Calculated properties

[SCAN] CaPd2Si2 (I4/mmm): DOS within ~0.4 eV of EF = 0.483 states/eV per atom
[r²SCAN] SnSi4C3Ge2 (R3m), Sb substituting for Ge (site 1 of 2), 1 in 8: DOS within ~0.4 eV of EF = 0.136 states/eV per atom
[GGA-PBEsol] AgCu5Sn2 (Pmm2), neutral vacancy on the Sn sublattice (V_{Sn}) (site 1 of 2), 32-atom cell: DOS within ~0.4 eV of EF = 0.283 states/eV per atom
[LDA] alpha′-Ag3In (Pm-3m), neutral O interstitial (O_{i}), 32-atom cell (remark: doubtful): DOS within ~0.4 eV of EF = 0.292 states/eV per atom
[GGA-PBE] Cr3CuN (Pm-3m) (remark: doubtful: the average over energy may be far from the value at the Fermi level itself, and can even change the other way): DOS within ~0.4 eV of EF = 1.239 states/eV per atom
[GGA-PBEsol] Ti3C2Si MAX phase, neutral vacancy on the C sublattice (V_{C}), 48-atom cell: DOS within ~0.4 eV of EF = 0.345 states/eV per atom
[r²SCAN] BaPtSi3 (I4mm), neutral vacancy on the Si sublattice (V_{Si}) (5-fold site), 25-atom cell: DOS within ~0.4 eV of EF = 0.309 states/eV per atom
[LDA] SrAg4Sb2 (R-3m), Sb-site Bi (Bi_{Sb}), 1 in 8: DOS within ~0.4 eV of EF = 0.159 states/eV per atom